DFT results

## interstitial H at the coincidence interface of B20 CoSi(001) with Ti-terminated TiN(111), one solute atom per 1.15 nm², matched at 6:15 surface cells, rotated by 0°, TiN strained by 1.5% and -2.4%
RPBE results
remark: not checked against measurements; an idealized interface, with no sites tried inside the TiN; the interface was relaxed in a higher electronic state
most negative segregation energy from an interstitial site in bulk CoSi (negative if segregation is favoured): -0.99 eV

## interstitial H at the coincidence interface of B20 CoSi(001) with bcc Ta(110), one solute atom per 1.15 nm², matched at 6:15 surface cells, rotated by 1°, Ta strained by 2.7% and -3.2%
DFT-r2SCAN results
remark: not checked against measurements; an idealized interface, with no sites tried inside the Ta; the host has moments that may be an artifact; the interface was relaxed in a higher electronic state
most negative segregation energy from an interstitial site in bulk CoSi (negative if segregation is favoured): -1.37 eV